Calculated properties

r2SCAN gives an O atom (bonded to 1 In and 2 Ga; 2.44 Å from the defect) at interstitial H (charge +1; as a hydroxyl; nearest metals Ga at 2.3 Å, Ga at 2.5 Å, In at 3.2 Å, Ga at 3.4 Å and In at 3.5 Å) in non-crystalline InGaZnO<sub>4</sub> formed by cooling at 270 kelvin per picosecond (remark: such values missed their lab check; a learned potential made the glass; includes a lasting rearrangement of the glass) an electric quadrupole coupling constant C_Q of the O-17 nucleus of 4.80 MHz and an electric-field-gradient (EFG) asymmetry η of 0.77.